| Compound | Case | Theory | Remark | C_Q (e²qQ/h) of ¹¹⁵In [MHz] |
|---|---|---|---|---|
| amorphous InGaZnO₄ | In atom (bonded to 5 O; 3.30 Å from the defect) at an O vacancy holding one H (charge +1; as H on metal; the missing O was bonded to 1 Ga and 2 Zn; nearest metals Zn at 1.9 Å, Zn at 2.1 Å, Ga at 2.1 Å, Zn at 2.8 Å and In at 3.3 Å) | HSE06 on r2SCAN geometries | such values missed their lab check, which had only other elements; a learned potential made the glass; includes a lasting rearrangement of the glass | -242 |